Simulation summary

hybrid DFT (HSE06) predicts that Zr4CN3 (P-3m1) has a mean density of states in a window of roughly ±0.2 eV centred on E_F of 0.218 states/eV per atom.
DFT (PBEsol) predicts that the (11-20) face of Rh-Co-Pt compound RhCo3Pt (R3m) (slab thickness = 3.9 Å) has an electron work function of 4.77 eV.